Pd$_{6}$CuBi [P4/mmm, tetragonal]; LDA; mean density of states in a window of roughly ±0.4 eV centred on E$_{F}$: 0.911 states/eV per atom
beta-wolfram, $\mathrm{Ti_{W}}$ defect (14-fold site), 3.12% Ti; TASK; mean density of states in a window of roughly ±0.4 eV centred on E$_{F}$: 0.380 states/eV per atom
La$_{2}$YNi [P4mm, tetragonal]; HSE06; mean density of states in a window of roughly ±0.4 eV centred on E$_{F}$: 0.999 states/eV per atom
RuNiSi [P3m1], Pt substituting for Ru (next to 5 Ni, 3 Ru and 6 Si), 25% Pt; HISS; mean density of states in a window of roughly ±0.4 eV centred on E$_{F}$: 0.315 states/eV per atom
La$_{4}$Cu$_{2}$O [I4/mmm, tetragonal], $\mathrm{F_{O}}$ defect, 1 in 5; SOGGA11; mean density of states in a window of roughly ±0.4 eV centred on E$_{F}$: 0.814 states/eV per atom
Fe3Ni4Ga [I4/mmm]; N12; mean density of states in a window of roughly ±0.4 eV centred on E$_{F}$: 0.935 states/eV per atom; spin polarization near E$_{F}$: -57.52 %; max. atomic spin moment m$_{s}$: 2.554 μ_B
Ti2MnIr2NiAl2 [P-4m2]; PBEsol; mean density of states in a window of roughly ±0.4 eV centred on E$_{F}$: 0.481 states/eV per atom
Mg$_{6}$PtGa$_{2}$ [P-62m, hexagonal]; TASK; mean density of states in a window of roughly ±0.4 eV centred on E$_{F}$: 0.315 states/eV per atom